First-principles data

I-42d CdSnAs2(110) on P-4m2 AlInAs2(100) [zincblende (110)] was studied in r2SCAN+rVV10, where its separation work equals 1.58 J m⁻², its shortest interatomic distance across the interface equals 2.43 Å and its interfacial dipole equals -0.137 eV.
a Pm-3m Na3OCl(110)/Fd-3m Ge(110) junction, lattice match 2 was studied in r2SCAN+rVV10, where its separation work equals 1.02 J m⁻², its shortest interatomic distance across the interface equals 1.77 Å and its interfacial dipole equals -3.07 eV.